Simulation summary

With DFT (PBEsol), we obtain for a (100)-oriented surface of BaPt4In6 (space group No. 121) (10.6 Å film) a WF of 4.27 eV.

With r2SCAN meta-GGA, we obtain for a (001)-oriented surface of Ba4PoI4 (space group No. 12) (10.4 Å film) a WF of 2.30 eV.

With DFT (PBEsol), we obtain for a (11-20)-oriented surface of Ti4C2PSe (space group No. 187) (8.0 Å film) a WF of 4.12 eV.

With HSE06 hybrid DFT, we obtain for a (11-20)-oriented slab of WTi2VC4 (about 8 Å thick, with Hf for the outermost Ti) a WF of 3.74 eV.

With r2SCAN-L, we obtain for a (001)-oriented surface of ZrNbO4 (space group No. 12) (19.2 Å film) (remark: doubtful: a missing or small moment may come from starting with too little spin, or none) a WF of 2.48 eV.

With v2-sregTM, we obtain for a (110)-oriented surface of ordered LaIn0.5Ga0.5 (space group No. 225) (16.2 Å film) a WF of 3.05 eV.

Calculations on a (001)-oriented surface of CoCu2 (space group No. 10) (6.2 Å film) with DFT (PBEsol) yield a WF of 5.08 eV.

With r2SCAN+rVV10, we obtain for a (010)-oriented surface of Ir2Pt (space group No. 63) (11.6 Å film) a WF of 5.79 eV.